Task: estimate the DFT (r2SCAN) result for BaGeO6Ru (space group P312).
Answer: volume per atom 14.4 Å^3/atom

Task: estimate the BEEF-vdW result for Te4Ti3 (space group C2/m).
Answer: N(E) within ~0.2 eV of EF 0.818 states/eV per atom

Task: estimate the OFR2 result for MoSi2 (space group Cmcm) (remark: doubtful: it includes the strain energy of another functional's geometry).
Answer: ΔEf -0.18 eV per atom
Experiment gives MoSi2 (I4/mmm) a formation enthalpy of -131.9 kJ/mol (298 K).

Task: estimate the SOGGA result for Ag2GeS3 (space group P1).
Answer: N(E) within ~0.4 eV of EF 0.394 states/eV per atom

Q: What does DFT (r2SCAN) give for CrF6Ga (space group P3)?
A: The maximum spin magnetic moment on a single atom is 2.855 Bohr magnetons and the energy relative to the R-3 ordering is -0.350 meV per atom.

Task: estimate the DFT (r2SCAN) result for AsIn6N4P (space group P3m1) (at 6 GPa).
Answer: cell parameter a 3.671 Å, c lattice constant 18.49 Å, volumetric mass density 6.549 g/cc, mean nearest-neighbour (NN) spacing 2.203 Å, smallest first-neighbour distance of nitrogen 2.125 Å and longest N bond length in the first coordination shell 2.202 Å

Task: estimate the DFT (PBEsol) result for Mg2Y3 (space group P4/mmm) (at 6 GPa).
Answer: N(E) within ~0.2 eV of EF 1.135 states/eV per atom

Q: What does hybrid DFT (HSE06) give for Pt2Au (space group Fd-3m)?
A: The N(E) within ~0.2 eV of EF is 0.355 states/eV per atom.